Simulation summary

According to BLYP, a neutral P monovacancy (VP) (site 1 of 5) in GaIn5P5As (space group Pmm2) (simulation box of 24 atoms) (remark: doubtful) has a net spin moment of the cell of 0.417 μB and a largest spin moment on one atom of 0.085 μB.
At the DFT (PBEsol) level, neutral H in an interstitial position (H(i)) in PtBi2NiO6 (space group R3) (simulation box of 30 atoms) shows a net spin moment of the cell of 5 μB and a largest spin moment on one atom of 1.317 μB.
At the HLE16 level, substitutional Hg on the In site (HgIn) in InSc2YN4 (space group Imma) (1 of 4 replaced) shows a net spin moment of the cell of 1.004 μB and a largest spin moment on one atom of 0.173 μB.
At the DFT (PBEsol) level, Au substituting for Mg in Ba2MgMoO6 (space group Fm-3m) (1 in 4) (remark: doubtful) shows a net spin moment of the cell of 0.998 μB and a largest spin moment on one atom of 0.506 μB.
According to r2SCAN meta-GGA, substitutional Pb on the Hg site (PbHg) in stannite HgCu2SiTe4 (space group I-42m) (1 of 4 replaced) has a net spin moment of the cell of 0.000 μB and a largest spin moment on one atom of 0.000 μB.
At the DFT (PBEsol) level, substitutional Ni on the Ru site (NiRu) (site 1 of 3) in Ru3Ta2Si2 (space group R3m) (1 of 12 replaced) (remark: doubtful: the moment doesn't fit the electron count, so bands are partly filled on this k-mesh) shows a net spin moment of the cell of 1.432 μB and a largest spin moment on one atom of 0.335 μB.
According to r2SCAN meta-GGA, substitutional Hg on the Al site (HgAl) (site 1 of 2) in Al2Ga3N4P (space group Cm) (1 of 6 replaced) (remark: doubtful) has a net spin moment of the cell of 0.333 μB and a largest spin moment on one atom of 0.069 μB.
According to DFT (PBEsol), Hf substituting for In (site 1 of 5) in In5AlAs2Sb4 (space group Pm) (1 in 10) (remark: doubtful) has a net spin moment of the cell of 0.495 μB and a largest spin moment on one atom of 0.179 μB.
At the DFT-LDA level, Fe substituting for S in GaS (space group R-3m) (1 in 26) shows a net spin moment of the cell of 2 μB.
At the AM05 level, a neutral O monovacancy (VO) (site 3 of 4) in kaliochalcite (KH3Cu2S2O10) (simulation box of 36 atoms) (remark: doubtful: the run may have ended in a false, metastable or unconverged electronic or spin state) shows a net spin moment of the cell of 0.010 μB and a largest spin moment on one atom of 0.004 μB.
At the DFT (PBEsol) level, substitutional Ba on the La site (BaLa) in La2SrO4 (space group Cmcm) (12.5% Ba substitution) shows a net spin moment of the cell of 1.002 μB and a largest spin moment on one atom of 0.121 μB.
At the WC level, neutral As on the Ga site (AsGa) (site 3 of 7) in ordered Ga0.875Al0.125As (space group Cm) (simulation box of 48 atoms) shows a net spin moment of the cell of 0.094 μB and a largest spin moment on one atom of 0.009 μB.
At the DFT (PBEsol) level, substitutional S on the I site (SI) (next to 2 Ca and 1 Sr) in a sheet of CaSr2I6 (1 of 18 replaced) shows a net spin moment of the cell of 1 μB and a largest spin moment on one atom of 0.517 μB.
At the DFT (PBEsol) level, a neutral Rb vacancy (site 1 of 3) in FrRb3Se2 (space group P-4m2) (24-atom cell) shows a net spin moment of the cell of 0.927 μB and a largest spin moment on one atom of 0.134 μB.
According to DFT (PBEsol), substitutional Ag on the Ca site (AgCa) in K2NiF4-type Ca2SiO4 (space group I4/mmm) (1 of 10 replaced) has a net spin moment of the cell of 1 μB and a largest spin moment on one atom of 0.275 μB.
At the r²SCAN+D3(BJ)-ATM level, substitutional K on the Sr site (KSr) (site 2 of 2) in ZrHf3Sr4O12 (space group P-1) (1 of 8 replaced) shows a net spin moment of the cell of 1 μB and a largest spin moment on one atom of 0.079 μB.
At the DFT-LDA level, a neutral Al monovacancy (VAl) (site 1 of 3) in Al6PAs5 (space group C2) (simulation box of 48 atoms) (remark: doubtful: the moment doesn't fit the electron count, so bands are partly filled on this k-mesh) shows a net spin moment of the cell of 2.482 μB and a largest spin moment on one atom of 0.490 μB.
At the DFT (PBEsol) level, a neutral N monovacancy (VN) (next to 3 In and 3 Sc) in AlIn2ScN4 (space group R-3m) (simulation box of 32 atoms) (remark: doubtful: the moment doesn't fit the electron count, so bands are partly filled on this k-mesh) shows a net spin moment of the cell of 0.865 μB and a largest spin moment on one atom of 0.079 μB.
According to PBEsol+SOC, substitutional As on the Cu site (AsCu) in delafossite CuLaO2 (space group R-3m) (1 of 8 replaced) has a net spin moment of the cell of 1.995 μB and a largest orbital moment on one atom, in size of 0.007 μB.
At the r²SCAN+D3(BJ)-ATM level, a neutral As monovacancy (VAs) (site 4 of 4) in Al3Ga2PAs4 (space group R3m) (simulation box of 70 atoms) shows a net spin moment of the cell of 1 μB and a largest spin moment on one atom of 0.199 μB.
At the HISS level, substitutional Co on the Ir site (CoIr) in IrScO4 (space group P21/c) (1 of 8 replaced) shows a net spin moment of the cell of 6 μB and a largest spin moment on one atom of 1.334 μB.
According to DFT-LDA, Re substituting for Se (site 1 of 2) in ε-indium monoselenide (1 in 16) has a net spin moment of the cell of 2.985 μB and a largest spin moment on one atom of 2.299 μB.
At the r2SCAN meta-GGA level, Na substituting for Cd (site 2 of 3) in ScCd3InO6 (space group R3m) (1 in 12) (remark: doubtful: the moment doesn't fit the electron count, so bands are partly filled on this k-mesh) shows a net spin moment of the cell of 0.778 μB and a largest spin moment on one atom of 0.189 μB.
At the DD-RSH-CAM level, neutral Ca on the In site (CaIn) in AlInCaS4 (space group Cmcm) (simulation box of 28 atoms) (remark: doubtful) shows a net spin moment of the cell of 0.000 μB and a largest spin moment on one atom of 0.235 μB.
According to DFT (PBEsol), Rh substituting for Mg in Mg2SiO4 (space group Fd-3m) (1 in 8) has a net spin moment of the cell of 1 μB and a largest spin moment on one atom of 0.699 μB.
According to rev-vdW-DF2, Ir substituting for Rh in Hf3Rh2Co (space group P4/mmm) (12.5% Ir) (remark: doubtful) has a net spin moment of the cell of 1.635 μB.
At the HSE06 hybrid DFT level, Zn substituting for Na in KNaOsCl6 (space group P312) (1 in 6) shows a net spin moment of the cell of 11 μB and a largest spin moment on one atom of 1.409 μB.
According to HSE06 hybrid DFT, Sb substituting for Ni (6-fold site) in Ni2Mo3O8 (space group P63mc) (1 in 4) (remark: doubtful) has a net spin moment of the cell of 5 μB.
According to r²SCAN+rVV10, substitutional Se on the S site (SeS) in CuY2S2Te2O14 (space group P-1) (1 of 6 replaced) has a net spin moment of the cell of 3 μB and a largest spin moment on one atom of 0.700 μB.
According to r²SCAN+rVV10, substitutional Fe on the Hg site (FeHg) in cinnabar-type HgTe (1 of 12 replaced) has a net spin moment of the cell of 4 μB and a largest spin moment on one atom of 3.425 μB.
According to DFT (PBEsol), a neutral Cr monovacancy (VCr) (4-fold site) in AgCr3O8 (space group P-1) (simulation box of 36 atoms) has a net spin moment of the cell of 3 μB and a largest spin moment on one atom of 1.027 μB.
At the GAM level, Fe2Zn25Se27 (space group I-4m2) (dopant pair: middle) shows a net spin moment of the cell of 8 μB and a largest spin moment on one atom of 3.350 μB.